Within DFT-r2SCAN, Sc3RhSi3 (Pnma) is found to have an average volume per atom of 17.1 Å³ per atom.
tetragonal Sc₃Pt₂Ga (P4/mmm) was studied in DFT-r2SCAN, where its interband part of Im ε(ω) at a photon energy of 0.5 eV equals 51, its interband part of Im ε(ω) at a photon energy of 0.75 eV equals 45, its interband part of Im ε(ω) at a photon energy of 1 eV equals 40, its interband part of Im ε(ω) at a photon energy of 1.25 eV equals 27, its interband part of Im ε(ω) at a photon energy of 1.5 eV equals 19 and its interband part of Im ε(ω) at a photon energy of 2 eV equals 12.